Calculated properties

| Crystal | System | Functional | Remark | Average first-shell distance around zirconium [angstrom] | d_min(Zr–NN) [angstrom] | Maximum Zr–ligand bond length [angstrom] | off-site displacement of the zirconium atom [angstrom] | Mean undoped-host bond length at the substitution site [angstrom] |
|---|---|---|---|---|---|---|---|---|
| SnO2 (space group P42/mnm) with 3.12% of the Sn atoms replaced by Zr (8.6×10²⁰ cm⁻³) | periodic array of neutral dopants, at the undoped r2SCAN lattice, site symmetry mmm | DFT-r2SCAN | not checked against measurements | 2.091 | 2.086 | 2.094 | 0.00 | 2.064 |